First-principles data

Compound, Symmetry, Theory, Stiffness matrix element C44 [GPa], Stiffness matrix element C55 [GPa], Stiffness matrix element C66 [GPa], Stiffness matrix element C15 [GPa], Stiffness matrix element C25 [GPa], Stiffness matrix element C35 [GPa]
monoclinic CaAg2RhF8, P2/m, r2SCAN, 17.5, 18.6, 25.9, -7.9, -1.4, -0.1